DFT results

ditantalum pentoxide (Ta2O5) (space group Cmmm, No. 65)
functional: PBEsol
distance from Ta to its farthest first-shell neighbor: 2.196 Å